First-principles data

Task: estimate the r2SCAN+rVV10 result for GeSb4Se7 (P-3m1) (remark: has imaginary modes).
Answer: most imaginary phonon frequency -34 cm-1

Task: estimate the r²SCAN result for AgCe3S7Si (P6_3) (at 300 K).
Answer: median free path (heat carriers) 29 nm, median speed (heat carriers) 2.3 km/s and median lifetime (heat carriers) 13 ps

Q: What does HSE06 + SOC give for LiNSr (P4_2/mmc)?
A: The undoped conductivity over relaxation time (600 K) is 8e-05 ×10¹⁸ per Ω m s and the undoped conductivity over relaxation time (900 K) is 0.0061 ×10¹⁸ per Ω m s.

Q: What does HSE06 + SOC give for n-type conduction in Ag3S8SnY3 (R-3m)?
A: The Seebeck coefficient at 900 K (doping 1e+18 per cm³) is -545 μV/K, the Seebeck coefficient at 900 K (doping 1e+19 per cm³) is -380 μV/K and the Seebeck coefficient at 900 K (doping 1e+20 per cm³) is -194 μV/K.

Task: estimate the r2SCAN+U result for BiMnO5P (P-1).
Answer: isochoric specific heat at 298 K 0.382 J/(g K)

Q: What does HSE06 + SOC give for n-type conduction in lithium tetrachlorogallate (P2_1/c)?
A: The Seebeck coefficient at 900 K (doping 1e+18 per cm³) is -580 μV/K, the Seebeck coefficient at 900 K (doping 1e+19 per cm³) is -382 μV/K, the Seebeck coefficient at 900 K (doping 1e+20 per cm³) is -194 μV/K and the Seebeck coefficient at 900 K (doping 1e+21 per cm³) is -61 μV/K.

Task: estimate the r²SCAN result for YIn(BO3)2 (R-3).
Answer: highest polar longitudinal frequency 1379 cm-1

Task: estimate the r²SCAN result for Ca4H14Mg3 (P-62m) (remark: signs depend on the cell's orientation).
Answer: piezoelectric stress coefficient (e11) -0.58 C/m²

Q: What does r2SCAN+rVV10 give for niobium pentabromide (P-1)?
A: The mean on site force constant (Nb) is 247 N/m and the mean on site force constant (Br) is 85 N/m.

Task: estimate the r2SCAN+U result for potassium tetrafluoromanganate(III) (P2_1/c) (at 300 K).
Answer: lattice thermal conductivity within one 100 nm grain (a) 0.81 W/(m K), lattice thermal conductivity within one 100 nm grain (b) 1.3 W/(m K) and lattice thermal conductivity within one 100 nm grain (c) 1.4 W/(m K)

Q: What does r2SCAN + SOC give for n-type conduction in AsSe2 (C2) (remark: The undoped crystal's own electrons and holes change the coefficient by 10 μV/K or more up to 10¹⁸ per cm³ at 900 K, and the second set's often at heavier doping and lower temperature too. Those values hang on the gap, and on giving electrons and holes the same relaxation time. r2SCAN usually makes a gap too narrow. HSE06 gives these bands a gap of 1.72 eV)?
A: The Seebeck coefficient at 600 K (doping 1e+18 per cm³) is -661 μV/K, the Seebeck coefficient at 600 K (doping 1e+19 per cm³) is -463 μV/K, the Seebeck coefficient at 600 K (doping 1e+20 per cm³) is -269 μV/K and the Seebeck coefficient at 600 K (doping 1e+21 per cm³) is -104 μV/K.

Q: What does r2SCAN and HSE06 give for PdInF6 (P-1)?
A: The highest polar longitudinal frequency is 628 cm-1.

Task: estimate the r2SCAN+rVV10 result for ottemannite tin sesquisulfide (at 300 K).
Answer: median speed (heat carriers along the best direction) 1.7 km/s and median lifetime (heat carriers along the best direction) 6.8 ps

Task: estimate the r²SCAN result for D03 TaW3 (at 600 K).
Answer: cubic forces at classical thermal displacements percent of harmonic 10, four phonon percent of heat carrying phonons scattering 19 and tunnelling percent of conductivity 0.00

Q: What does r2SCAN + SOC give for holes in Hg4Te3Se (Pmn21) (remark: The undoped crystal's own electrons and holes change the coefficient by 10 μV/K or more up to 10¹⁹ per cm³ at 300 K, up to 10²⁰ at 600 K and up to 10²⁰ at 900 K, and the second set's often at heavier doping and lower temperature too. Those values, of which some even have their sign reversed, hang on the gap, and on giving electrons and holes the same relaxation time. r2SCAN usually makes a gap too narrow. HSE06 gives these bands no gap)?
A: The Seebeck coefficient at 300 K (doping 1e+18 per cm³) is -55 μV/K, the Seebeck coefficient at 300 K (doping 1e+19 per cm³) is 120 μV/K, the Seebeck coefficient at 300 K (doping 1e+20 per cm³) is 100 μV/K and the Seebeck coefficient at 300 K (doping 1e+21 per cm³) is 22 μV/K.

Task: estimate the r2SCAN+U result for FO2W (C2/c) (at 300 K).
Answer: lattice thermal conductivity (a) 11 W/(m K), lattice thermal conductivity (b) 13 W/(m K) and lattice thermal conductivity (c) 13 W/(m K)

Task: estimate the r2SCAN+U result for CoCrSbO6 (P42nm) (at 600 K).
Answer: cubic forces at classical thermal displacements percent of harmonic 18, four phonon percent of heat carrying phonons scattering 4 and tunnelling percent of conductivity 7

Task: estimate the r²SCAN result for Ca2F8Zr (I-42m).
Answer: strongest infrared line 510 cm-1, strongest infrared line's intensity 1346 km/mol, total infrared intensity 3744 km/mol and highest polar longitudinal frequency 627 cm-1

Q: What does r2SCAN + SOC give for n-type conduction in ordered Ga0.25Al0.75N (Pmn2_1)?
A: The Seebeck coefficient at 600 K (doping 1e+18 per cm³) is -427 μV/K, the Seebeck coefficient at 600 K (doping 1e+19 per cm³) is -235 μV/K and the Seebeck coefficient at 600 K (doping 1e+20 per cm³) is -82 μV/K.

Q: What does r2SCAN and r2SCAN+rVV10 give for InLa3S6 (Cmc2_1) (remark: signs depend on the cell's orientation)?
A: The Pockels coefficient (r33) is 2.35 pm/V, the Pockels coefficient (r13) is -1.40 pm/V, the Pockels coefficient (r23) is -1.23 pm/V, the Pockels coefficient (r51) is -1.20 pm/V and the Pockels coefficient (r42) is -1.10 pm/V.

Task: estimate the r²SCAN result for Mg2N3Ta (Cmc2_1).
Answer: elastic constant (C11) 229 GPa, elastic constant (C12) 94.3 GPa, elastic constant (C13) 96.2 GPa, elastic constant (C22) 229 GPa, elastic constant (C23) 111 GPa and elastic constant (C33) 143 GPa

Task: estimate the r2SCAN+rVV10 and r2SCAN result for wurtz-kesterite Ag2CdS4Sn.
Answer: largest shear thickness coupling k2 7.3 %, largest clamped film e31f 0.53 C/m² and largest harvesting figure 3.2 GPa

Task: estimate the r²SCAN result for SrMg2Pt (Cmcm).
Answer: vibrational free energy (50 K) 27 meV/atom, vibrational free energy (100 K) 21 meV/atom, vibrational free energy (200 K) -1 meV/atom, vibrational free energy (298 K) -35 meV/atom, vibrational free energy (600 K) -183 meV/atom and vibrational free energy (1000 K) -437 meV/atom

Task: estimate the r²SCAN result for FeGe4P4 (P1).
Answer: largest shear thickness coupling k2 0.2 %, largest clamped film e31f 0.24 C/m² and largest harvesting figure 0.31 GPa

Q: What does r2SCAN + SOC give for n-type conduction in olivine-type calcium thiosilicate?
A: The Seebeck coefficient at 900 K (doping 1e+18 per cm³) is -684 μV/K, the Seebeck coefficient at 900 K (doping 1e+19 per cm³) is -486 μV/K, the Seebeck coefficient at 900 K (doping 1e+20 per cm³) is -288 μV/K and the Seebeck coefficient at 900 K (doping 1e+21 per cm³) is -108 μV/K.

Q: What does r²SCAN give for RbY(SeO3)2 (Pnma)?
A: The electron Frohlich coupling is 10.4, the hole Frohlich coupling is 6.61 and the mean longitudinal polar phonon is 44 meV.

Task: estimate the r2SCAN+rVV10 result for B3H11LiN (Cc).
Answer: isochoric specific heat at 298 K 2.41 J/(g K)

Task: estimate the r²SCAN result for Ba2PdHfO6 (Fm-3m).
Answer: band gap's slope at 300 K (by thermal expansion) -0.12 meV/K, band gap's zero point shift (by thermal expansion) -32 meV and band gap's shift at 300 K (by thermal expansion) -54 meV

Task: estimate the r2SCAN+rVV10 result for AgCs2I3 (Pnma).
Answer: rms displacement at 298 K (Cs, a) 0.182 Å, rms displacement at 298 K (Cs, b) 0.193 Å, rms displacement at 298 K (Cs, c) 0.188 Å, rms displacement at 298 K (Ag, a) 0.203 Å, rms displacement at 298 K (Ag, b) 0.208 Å and rms displacement at 298 K (Ag, c) 0.203 Å

Q: What does r2SCAN and r2SCAN+rVV10 give for molybdenum ditelluride (P-6m2) (remark: signs depend on the cell's orientation)?
A: The electrons' part of the Pockels coefficient (r22) is 0.08 pm/V.

Task: estimate the HSE06 + SOC result for electrons in BiTa3O9 (P21/m).
Answer: Seebeck coefficient at 300 K (doping 1e+18 per cm³) -693 μV/K, Seebeck coefficient at 300 K (doping 1e+19 per cm³) -496 μV/K, Seebeck coefficient at 300 K (doping 1e+20 per cm³) -306 μV/K and Seebeck coefficient at 300 K (doping 1e+21 per cm³) -142 μV/K

Task: estimate the r2SCAN + SOC result for Cu4InTb (F-43m) (remark: The undoped crystal's own electrons and holes change the coefficient by 10 μV/K or more up to 10²⁰ per cm³ at 300 K, up to 10²¹ at 600 K and up to 10²¹ at 900 K, and the second set's often at heavier doping and lower temperature too. Those values hang on the overlap, and on giving electrons and holes the same relaxation time. r2SCAN can close a real gap. In the DFT code and without spin-orbit coupling, HSE06 gives these bands no gap).
Answer: undoped Seebeck coefficient with scattering by density of states (300 K) -98 μV/K, undoped Seebeck coefficient with scattering by density of states (600 K) -71 μV/K and undoped Seebeck coefficient with scattering by density of states (900 K) -46 μV/K